Computed values

With ωB97M-V/SMD//B3LYP-D4, we obtain for the aqueous reaction H2O2 + SiHF(OH)2 → H2O + SiF(OH)3 (undissociated molecules at 1 mol/L in pure water, no explicit solvent) (remark: checked against only a few measurements) a Gibbs free energy of reaction at 25 °C of -444.2 kJ/mol and a ΔrE (electronic) of -461.1 kJ/mol.
With LC-ωPBE-D3(BJ)/SMD//B3LYP-D4, we obtain for the reaction in water with reactants SiF2(OSiH3)2 and H2SO4 and products SiF2(OSiH3)(OS(O)2(OH)) and SiH3(OH) (in pure water, 1 M undissociated molecules, continuum solvation only) (remark: checked against only a few measurements) a Gibbs free energy of reaction at 25 °C of 42.6 kJ/mol.
Calculations on the reaction H2O + SiF(OH)(OSiH3)2 → SiH3(OH) + SiF(OH)2(OSiH3) in aqueous solution (in pure water, 1 M undissociated molecules, continuum solvation only) with LC-ωPBE-D3(BJ)/SMD//B3LYP-D4 (remark: checked against only a few measurements) yield a Gibbs free energy of reaction at 25 °C of 7.0 kJ/mol.
Calculations on the aqueous reaction HF + SiH(SiH3)3 → SiHF(SiH3)2 + SiH4 (undissociated molecules at 1 mol/L in pure water, no explicit solvent) with PBE0-D3(BJ)/SMD//B3LYP-D4 (remark: checked against only a few measurements; the continuum hydrates HF too weakly) yield a Gibbs free energy of reaction at 25 °C of -68.5 kJ/mol.
With ωB97M-V/C-PCM//B3LYP-D4, we obtain for the formation of B(OH)2(NH2) and Si(OH)4 from NH3 and Si(OH)3(OB(OH)2) in an aqueous medium (in pure water, 1 M undissociated molecules, continuum solvation only) (remark: checked against only a few measurements) a Gibbs free energy of reaction at 25 °C of 23.4 kJ/mol.
With ωB97M-V/C-PCM//B3LYP-D4, we obtain for the reaction H2O + SiF(OH)2(OSiF3) → SiF3(OH) + SiF(OH)3 in aqueous solution (in pure water, 1 M undissociated molecules, continuum solvation only) (remark: checked against only a few measurements) a Gibbs free energy of reaction at 25 °C of -3.3 kJ/mol.
Calculations on the aqueous reaction CH3C(O)OOH + Si(GeH3)3(OSiH3) → CH3COOH + Si(GeH3)2(OGeH3)(OSiH3) (undissociated molecules at 1 mol/L in pure water, no explicit solvent) with PBE0-D3(BJ)/SMD//B3LYP-D4 (remark: checked against only a few measurements) yield a Gibbs free energy of reaction at 25 °C of -425.1 kJ/mol.
With PBE0-D3(BJ)/SMD//B3LYP-D4, we obtain for the aqueous reaction H3PO4 + SiF(OH)2(OSiH3) → SiF(OH)2(OP(O)(OH)2) + SiH3(OH) (undissociated molecules at 1 mol/L in pure water, no explicit solvent) (remark: checked against only a few measurements) a Gibbs free energy of reaction at 25 °C of 16.9 kJ/mol.
Calculations on the reaction Cl2 + In(OH)2(AsH2)(H2O) → AsH2Cl + InCl(OH)2(H2O) in aqueous solution (in pure water, 1 M undissociated molecules, continuum solvation only) with ωB97M-V/SMD//B3LYP-D4 (remark: checked against only a few measurements) yield a Gibbs free energy of reaction at 25 °C of -260.8 kJ/mol and a ΔrE (electronic) of -257.3 kJ/mol.
With ωB97M-V/SMD//B3LYP-D4, we obtain for the aqueous reaction CH3C(O)OOH + Ge(OH)(GeH3)(SiH3)2 → CH3COOH + Ge(OH)(GeH3)(SiH3)(OSiH3) (undissociated molecules at 1 mol/L in pure water, no explicit solvent) (remark: checked against only a few measurements) a Gibbs free energy of reaction at 25 °C of -446.8 kJ/mol and a ΔrE (electronic) of -452.0 kJ/mol.
With ωB97M-V/C-PCM//B3LYP-D4, we obtain for the reaction H2O + Si(OH)(PH2)(SiH3)2 → Si(OH)2(PH2)(SiH3) + SiH4 in aqueous solution (in pure water, 1 M undissociated molecules, continuum solvation only) (remark: checked against only a few measurements) a Gibbs free energy of reaction at 25 °C of -111.3 kJ/mol.
Calculations on the reaction HF + SiH(SiH3)(OSiH3)2 → SiF(SiH3)(OSiH3)2 + H2 in aqueous solution (in pure water, 1 M undissociated molecules, continuum solvation only) with DLPNO-CCSD(T)/CBS//B3LYP-D4 plus ωB97M-V/SMD solvation (remark: checked against only a few measurements; the continuum hydrates HF too weakly) yield a Gibbs free energy of reaction at 25 °C of -125.7 kJ/mol.
With LC-ωPBE-D3(BJ)/SMD//B3LYP-D4, we obtain for the reaction CH3C(O)OOH + Si(OH)3(SiH3) → CH3COOH + Si(OH)3(OSiH3) in aqueous solution (in pure water, 1 M undissociated molecules, continuum solvation only) (remark: checked against only a few measurements) a Gibbs free energy of reaction at 25 °C of -539.9 kJ/mol.
Calculations on the reaction HBr + Al(OH)2(SbH2)(H2O) → AlBr(OH)2(H2O) + SbH3 in aqueous solution (in pure water, 1 M undissociated molecules, continuum solvation only) with LC-ωPBE-D3(BJ)/SMD//B3LYP-D4 (remark: checked against only a few measurements) yield a Gibbs free energy of reaction at 25 °C of -117.5 kJ/mol.
Calculations on the aqueous reaction H2O + H6O9Si3 (SMILES O[Si]1(O)O[Si](O)(O)O[Si](O)(O)O1) → Si(OH)3(OSi(OH)2(OSi(OH)3)) (undissociated molecules at 1 mol/L in pure water, no explicit solvent) with PBE0-D3(BJ)/SMD//B3LYP-D4 (remark: checked against only a few measurements) yield a Gibbs free energy of reaction at 25 °C of 18.6 kJ/mol.
Calculations on the aqueous reaction H14F2Si10 (SMILES F[Si]1(F)[SiH]2[SiH2][SiH]3[SiH2][SiH]([SiH2]2)[SiH2][SiH]1[SiH2]3) + H2O → H16F2OSi10 (SMILES O[Si](F)(F)[SiH]1[SiH2][SiH]2[SiH2][SiH2][SiH2][SiH]([SiH2]2)[SiH2]1) (in pure water, 1 M undissociated molecules, continuum solvation only) with r²SCAN-D4/SMD//B3LYP-D4 (remark: checked against only a few measurements) yield a Gibbs free energy of reaction at 25 °C of -75.7 kJ/mol.
With LC-ωPBE-D3(BJ)/SMD//B3LYP-D4, we obtain for the aqueous reaction H2O + SiH(SiH3)2(OSiH3) → SiH(OH)(SiH3)(OSiH3) + SiH4 (undissociated molecules at 1 mol/L in pure water, no explicit solvent) (remark: checked against only a few measurements) a Gibbs free energy of reaction at 25 °C of -94.9 kJ/mol.
With LC-ωPBE-D3(BJ)/SMD//B3LYP-D4, we obtain for the reaction H2O + SiF2(OH)2 → HF + SiF(OH)3 in aqueous solution (in pure water, 1 M undissociated molecules, continuum solvation only) (remark: checked against only a few measurements; the continuum hydrates HF too weakly) a Gibbs free energy of reaction at 25 °C of 27.3 kJ/mol.
With ωB97M-V/SMD//B3LYP-D4, we obtain for the reaction HF + GeH(GeH3)3 → GeHF(GeH3)2 + GeH4 in aqueous solution (in pure water, 1 M undissociated molecules, continuum solvation only) (remark: checked against only a few measurements; the continuum hydrates HF too weakly) a Gibbs free energy of reaction at 25 °C of -18.9 kJ/mol and a ΔrE (electronic) of -5.9 kJ/mol.
With ωB97M-V/C-PCM//B3LYP-D4, we obtain for the reaction H2O2 + Si(OH)3(OHfF3) → HfF3(OOH) + Si(OH)4 in aqueous solution (in pure water, 1 M undissociated molecules, continuum solvation only) (remark: checked against only a few measurements) a Gibbs free energy of reaction at 25 °C of 3.2 kJ/mol.
With DLPNO-CCSD(T)/CBS//B3LYP-D4 plus ωB97M-V/SMD solvation, we obtain for the solution-phase reaction SiF(NH2)3 + H3PO4 → NH3 + SiF(NH2)2(OP(O)(OH)2) with water as the solvent (in pure water, 1 M undissociated molecules, continuum solvation only) (remark: checked against only a few measurements) a Gibbs free energy of reaction at 25 °C of -50.5 kJ/mol.
With r²SCAN-D4/SMD//B3LYP-D4, we obtain for the aqueous reaction CH3COOH + In(OH)2(PH2)(H2O) → In(OH)2(OC(O)(CH3))(H2O) + PH3 (in pure water, 1 M undissociated molecules, continuum solvation only) (remark: checked against only a few measurements) a Gibbs free energy of reaction at 25 °C of -0.7 kJ/mol.
With r²SCAN-D4/SMD//B3LYP-D4, we obtain for the aqueous reaction H2O2 + H14Si9 (SMILES [SiH2]1[SiH]2[SiH2][SiH]3[SiH2][SiH]1[SiH2][SiH]3[SiH2]2) → H2O + H14OSi9 (SMILES O1[SiH2][SiH]2[SiH2][SiH]3[SiH2][SiH]1[SiH]([SiH2]2)[SiH2]3) (in pure water, 1 M undissociated molecules, continuum solvation only) (remark: checked against only a few measurements) a Gibbs free energy of reaction at 25 °C of -461.6 kJ/mol.
Calculations on the reaction H2O2 + GeH2(OH)(SiH3) → H2O + GeH2(OH)(OSiH3) in aqueous solution (in pure water, 1 M undissociated molecules, continuum solvation only) with DLPNO-CCSD(T)/CBS//B3LYP-D4 plus ωB97M-V/SMD solvation (remark: checked against only a few measurements) yield a Gibbs free energy of reaction at 25 °C of -459.1 kJ/mol.
Calculations on the aqueous reaction H2O + H8O7Si5 (SMILES O[Si]12O[SiH2]O[SiH](O[SiH2]O1)O[SiH2]O2) → H10O8Si5 (SMILES O[SiH2]O[SiH]1O[SiH2]O[Si](O)(O)O[SiH2]O1) (in pure water, 1 M undissociated molecules, continuum solvation only) with ωB97M-V/C-PCM//B3LYP-D4 (remark: checked against only a few measurements) yield a Gibbs free energy of reaction at 25 °C of 17.1 kJ/mol.
With LC-ωPBE-D3(BJ)/SMD//B3LYP-D4, we obtain for the formation of TiF(OH)3 and Ti(OH)4 from H2O and Ti(OH)3(OTiF(OH)2) in an aqueous medium (in pure water, 1 M undissociated molecules, continuum solvation only) (remark: checked against only a few measurements) a Gibbs free energy of reaction at 25 °C of 8.1 kJ/mol.
Calculations on the formation of Si(OH)3(OOH) and Si(OH)4 from H2O2 and Si(OH)3(OSi(OH)3) in an aqueous medium (in pure water, 1 M undissociated molecules, continuum solvation only) with r²SCAN-D4/SMD//B3LYP-D4 (remark: checked against only a few measurements) yield a Gibbs free energy of reaction at 25 °C of 21.1 kJ/mol.
With DLPNO-CCSD(T)/CBS//B3LYP-D4 plus ωB97M-V/SMD solvation, we obtain for the aqueous reaction Si(OH)2(CH3)(OSiH3) + H2O → CH4 + Si(OH)3(OSiH3) (undissociated molecules at 1 mol/L in pure water, no explicit solvent) (remark: checked against only a few measurements) a Gibbs free energy of reaction at 25 °C of -100.4 kJ/mol.
With ωB97M-V/C-PCM//B3LYP-D4, we obtain for the reaction H2O2 + SiF3(SiH2OH) → H2O + SiF3(OSiH2OH) in aqueous solution (in pure water, 1 M undissociated molecules, continuum solvation only) (remark: checked against only a few measurements) a Gibbs free energy of reaction at 25 °C of -574.1 kJ/mol.
With PBE0-D3(BJ)/SMD//B3LYP-D4, we obtain for the reaction SiF3(CH3) + S(O)2(OH)(OOH) → SiF3(OCH3) + H2SO4 in aqueous solution (in pure water, 1 M undissociated molecules, continuum solvation only) (remark: checked against only a few measurements) a Gibbs free energy of reaction at 25 °C of -322.3 kJ/mol.
With ωB97M-V/SMD//B3LYP-D4, we obtain for the reaction SiH3F + H2O → SiH2F(OH) + H2 in aqueous solution (in pure water, 1 M undissociated molecules, continuum solvation only) (remark: checked against only a few measurements) a Gibbs free energy of reaction at 25 °C of -85.7 kJ/mol and a ΔrE (electronic) of -73.6 kJ/mol.
With PBE0-D3(BJ)/SMD//B3LYP-D4, we obtain for the reaction H2O + SiF(OH)(OSiH3)2 → HF + Si(OH)2(OSiH3)2 in aqueous solution (in pure water, 1 M undissociated molecules, continuum solvation only) (remark: checked against only a few measurements; the continuum hydrates HF too weakly) a Gibbs free energy of reaction at 25 °C of 29.8 kJ/mol.